First-principles data

Crystal	Symmetry	System	Functional	Remark	Result
layer of Br adatoms on the Mo/N-terminated β-Mo<sub>2</sub>N(001) surface	-	1.08 nm² cell	optB88-vdW//rev-vdW-DF2	not checked against measurements	mean formation energy per adsorbate (0.9 per nm², against Br2(g)) -2.74 eV; mean formation energy per adsorbate (1.9 per nm², against Br2(g)) -2.74 eV; mean formation energy per adsorbate (3.7 per nm², against Br2(g)) -2.69 eV; mean formation energy per adsorbate (5.6 per nm², against Br2(g)) -2.65 eV; mean formation energy per adsorbate (6.5 per nm², against Br2(g)) -2.48 eV; mean formation energy per adsorbate (7.4 per nm², against Br2(g)) -2.29 eV
Mo(110), with half a layer of O in threefold hollows (2×1)	-	surface Mo atom (bonded to 2 O and 10 Mo, and to N of the adsorbate; 1.0 Å below the adsorbate-free surface's top heavy atom) beside reacted HfCp(NMe2)3 (split into C9H17HfN2 (on Mo and O) and C2H6N (on Mo)), coverage 0.89 per nm²	r2SCAN on r2SCAN+rVV10 geometries	other products may be lower	Bader charge of Mo (ground state) 0.81 e; Bader charge of Mo (with the core hole, counting its charge) 0.35 e
diamond cubic Si	Fd-3m	C on Si's site next to N on Si's site, charge 0, C3v symmetry, local vibrational mode: the highest of 2, 2-fold degenerate	PBEsol at r2SCAN's lattice	-	harmonic wavenumber (64-site cell, one k-point) 765 cm-1
amorphous InGaZnO<sub>4</sub> (a-InGaZnO<sub>4</sub>)	-	O atom (bonded to 1 In, 1 Ga and 2 Zn; 3.26 Å from the defect) at an O vacancy holding one H (charge -1; as H on metal; the missing O was bonded to 2 Ga and 2 Zn; nearest metals Zn at 2.0 Å, Ga at 2.0 Å, Zn at 2.0 Å, Ga at 2.4 Å and Zn at 3.3 Å)	DFT (r2SCAN)	not checked against measurements; a learned potential made the glass; metals trap two of the electrons, and in HSE06 such forms are almost never as stable as charge +1; without the cell's charged background, about 0.2 eV higher per unit of positive charge; with the core hole its sign may differ	initial-state O 1s binding-energy shift (relative to its element's mean in the defect-free film) 0.07 eV; initial-state O 1s binding-energy shift (relative to the same atom without the defect) -0.05 eV
freestanding (011)-oriented Hf<sub>0.5</sub>Zr<sub>0.5</sub>O<sub>2</sub> thin film 8 cation layers thick, cut from the ferroelectric orthorhombic Pca2_1 phase	-	polar axis c, Hf and Zr in alternate planes, with 1 × (F⁻ added on the positive face and O replaced by F on the negative face) per 37 Å² cell	r2SCAN+rVV10	not checked against measurements	surface stress along the cell's 5.25 Å edge (positive if tensile) -0.20 N/m; surface stress perpendicular to the cell's 5.25 Å edge (positive if tensile) 3.56 N/m; magnitude of the shear surface stress along the cell's 5.25 Å edge 0.03 N/m
amorphous SiO2 with 4.1 OH per nm²	-	band of the Si-O stretch of OH bonded to Si (mixed with the motion of the slab's own bonds; 4 modes per cell) at the reacting site before the step O-H* + Hf(NEtMe)4 → O-Hf(NEtMe)3* + HNEtMe, 1.5 nm² cell	r2SCAN+rVV10	such values missed their lab check in r2SCAN+rVV10; one small patch, and a learned potential made the glass	harmonic wavenumber (intensity-weighted mean) 964 cm-1; harmonic wavenumber with D in place of H 918 cm-1
hafnon (HfSiO<sub>4</sub>)	-	V<sub>Si</sub>-V<sub>O</sub>, charge -3, spin 1/2, about Cs symmetry, nucleus: Si with 4 O at 1.63 Å, 2.93 Å from the atom with the most spin	PBEsol on HSE06 geometries	the isotropic part lacks core polarization	isotropic ²⁹Si hyperfine coupling a -54.2 MHz; axial ²⁹Si hyperfine coupling b (A∥ = a + 2b) -0.72 MHz
the gas-phase dissociation AsCl2(SMe)⁺ → AsCl(SMe)⁺ + Cl	-	-	ωB97M-V//ωB97X-D3(BJ)	not checked against measurements	dissociation energy at 0 K 1.65 eV